First-principles data

* HfTi3O8 (space group Cmmm), under uniaxial strain of -1% in the [100] direction: GFN1-xTB (tight binding) calculated band gap 1.45 eV